N vacancy complexed with added fluorine near the interface of a Si3N4 film with its Si(001) substrate, 0.3 Å from interface 1 on the amorphous Si3N4 side / hybrid DFT (HSE06) (remark: one site in one model; a nearby site is lower; a lower state of another sort isn't counted; the defect moves or rebonds away from this site; includes a wider rearrangement of the stack; not checked against measurements) / energy required to remove the F atom to a free neutral atom at fixed defect charge +1: 7.22 eV / F binding energy with respect to the isolated atom, Fermi energy at the valence-band edge of Si (positive if binding is favourable): 7.59 eV